DFT results

[GGA-PBEsol] hexagonal PdPtSn in No. 189, Al incorporated on the Sn sublattice (next to 6 Pd and 3 Pt), 1 in 9 (remark: doubtful: it relaxed to a cell whose proportions differ from the given one's by over 8%): substitution energy = -0.74 eV
[HSE] Zr₃S₂Se₄, Sb incorporated on the Se sublattice (site 1 of 2) in a sheet, 1 in 12 (remark: doubtful: it includes the strain energy of another functional's geometry): substitution energy = 2.99 eV
[rev-vdW-DF2] tetragonal B₅N₂P₂As in No. 119, Si incorporated on the B sublattice (next to 2 N), 1 in 25 (remark: doubtful: it includes the strain energy of another functional's geometry): substitution energy = 1.52 eV
[r2SCAN+D3(BJ)-ATM] orthorhombic KMgTlSiTe₄ in No. 23, P incorporated on the Te sublattice, 1 in 16 (remark: doubtful: it includes the strain energy of another functional's geometry): substitution energy = 1.79 eV
[BEEF-vdW] L12 TiIr₃ in No. 221, Ag incorporated on the Ir sublattice, 1 in 24 (remark: doubtful: it includes the strain energy of another functional's geometry): substitution energy = 1.67 eV
[MACE-MPA-0 (machine-learned potential)] tetragonal La₂Ni₃CuAs₄ in No. 115, Au incorporated on the Cu sublattice, 1 in 4: substitution energy = 0.26 eV
[r2SCAN+rVV10+SOC] rhombohedral CsLaSTe in No. 160, Lu incorporated on the La sublattice, 1 in 13 (remark: doubtful: it includes the strain energy of another functional's geometry): substitution energy = 0.74 eV
[MACE-MPA-0 (machine-learned potential)] monoclinic ordered In₀.₃₇₅Al₀.₆₂₅P₀.₁₂₅As₀.₈₇₅ in No. 8, Si incorporated on the Al sublattice (site 2 of 5), 1 in 15: substitution energy = 1.28 eV